hydroxylated (1-102) surface of α-Al2O3 with OH coverages of 4.1 nm⁻² (terminal) and 4.1 nm⁻² (bridging), surface O atom (bonded to H and Al, and to Si of the adsorbate; donating an H bond to Cl; 0.2 Å above the adsorbate-free surface's top heavy atom) beside reacted SiCl4 (split into Cl3Si (on O) and Cl (on Al)), coverage = 0.82/nm2 | r2SCAN ΔSCF on r2SCAN+rVV10 geometries (remark: its lab check passed, but had no case like this; other products may be lower) | core-level O 1s binding energy (from the vacuum level of the adsorbate-free surface, calibrated to one measured line): 538.60 eV | core-level O 1s binding-energy shift (relative to the substrate's own line): 2.78 eV | initial-state part of the O 1s shift (relative to the substrate's own line): 2.51 eV | final-state (screening) part of the O 1s shift (relative to the substrate's own line): 0.27 eV
α-cristobalite SiO2 (101) with silanol number α_OH = 4.9 nm⁻² (single silanols), O atom (in C6H15O6Si; bonded to C and O) of the adsorbed product of the step O-Si(OEt)3* + O3 → O-Si(OEt)2(OCHMe-OOOH)* (earlier: Si(OEt)4 binds at O-H and loses OEt as EtOH), coverage = 0.61/nm2 | r2SCAN ΔSCF on r2SCAN+rVV10 geometries (remark: its lab check passed, but had no case like this; the product may have lower forms) | core-level O 1s binding energy (from the vacuum level of the adsorbate-free surface, calibrated to one measured line): 539.50 eV | core-level O 1s binding-energy shift (relative to the substrate's own line): 1.53 eV | initial-state part of the O 1s shift (relative to the substrate's own line): 1.96 eV | final-state (screening) part of the O 1s shift (relative to the substrate's own line): -0.43 eV
hydroxylated monoclinic HfO2(-111), with 2.3 terminal OH, 2.3 bridging OH and 2.3 H2O per nm², surface O atom (bonded to O and 3 Hf; 2.4 Å below the adsorbate-free surface's top heavy atom; one of 2 alike) beside reacted F2 (split into 2 × F (on Hf)), coverage 0.76 per nm² | HSE06 ΔSCF on r2SCAN+rVV10 geometries (remark: its lab check passed, but had no case like this; other products may be lower; less sure, as electrons probably drifted into a level that the hole pulls down) | core-level O 1s binding energy (from the vacuum level of the adsorbate-free surface, calibrated to one measured line): 537.09 eV | core-level O 1s binding-energy shift (relative to the substrate's own line): 2.37 eV
(OH + H)/Ge(100)-(2×1) (one pair per dimer, all OH on one side of the row), surface O atom (bonded to Ge, and to Si of the adsorbate; 0.1 Å above the adsorbate-free surface's top heavy atom) beside the adsorbed product of the step O-H* + SiCl4 → O-SiCl3* + HCl, coverage = 0.78/nm2 | r2SCAN ΔSCF on r2SCAN+rVV10 geometries (remark: its lab check passed, but had no case like this; the product may have lower forms) | core-level O 1s binding energy (from the vacuum level of the adsorbate-free surface, calibrated to one measured line): 536.22 eV
hydroxylated (0001) slab of wurtzite ZnO (bridging OH: 5.6 nm⁻²), surface O atom (bonded to 2 H and Zn; donating an H bond to O; 0.6 Å above the adsorbate-free surface's top heavy atom) beside reacted TaCl5 (split into Cl4Ta (on O and Zn) and Cl (on Zn)), coverage = 0.92/nm2 | PBEsol ΔSCF on r2SCAN+rVV10 geometries (remark: its lab check passed, but had no case like this; the slab has an unscreened polarization field; the slab's own field lowers the top's lines by roughly 0.2 eV against the substrate's; other products may be lower) | core-level O 1s binding energy (from the vacuum level of the adsorbate-free surface, calibrated to one measured line): 536.76 eV | core-level O 1s binding-energy shift (relative to the substrate's own line): 3.24 eV
bare NiSi(010), in the setting Pnma, whose b is the shortest axis, O atom (bonded to C and Si, and to Ni of the surface) of intact adsorbed Si(OEt)4, coverage 0.44 per nm² | PBEsol ΔSCF on r2SCAN+rVV10 geometries (remark: its lab check passed, but had no case like this; the thin slab distorts; the surface is metastable, as it has a lower form) | core-level O 1s binding energy (from the Fermi level, calibrated to one measured line): 533.40 eV
hydroxylated monoclinic ZrO2(-111), with 4.5 bridging OH per nm², O atom (in C12H10Co2O6; bonded to C; one of 5 alike) of reacted dicobalt hexacarbonyl tert-butylacetylene (rearranged), coverage 0.75 per nm² | HSE06 ΔSCF on r2SCAN+rVV10 geometries (remark: its lab check passed, but had no case like this; other products may be lower; less sure, as electrons probably drifted into a level that the hole pulls down) | core-level O 1s binding energy (from the vacuum level of the adsorbate-free surface, calibrated to one measured line): 538.81 eV | core-level O 1s binding-energy shift (relative to the substrate's own line): 4.17 eV
bare hexagonal La2O3(0001) surface, O atom (bonded to C, and to La of the surface; accepting an H bond from O) of intact adsorbed acetylacetone (enol), coverage = 0.83/nm2 | HSE06 ΔSCF on r2SCAN+rVV10 geometries (remark: its lab check passed, but had no case like this; at best metastable, as a reacted form is lower; a little less sure, as it converged slowly) | core-level O 1s binding energy (from the vacuum level of the adsorbate-free surface, calibrated to one measured line): 535.34 eV